DFT results

[PBEsol] ordered Hg0.5Zn0.5Te in I-42d: elastic constant C44 = 25.51 GPa, polycrystalline Poisson's ratio ν (Hill average) = 0.322, speed of sound (longitudinal, polycrystalline) = 3.190 km/s, polycrystalline transverse sound velocity = 1.633 km/s, Debye temperature ΘD from the average sound velocity = 173.4 K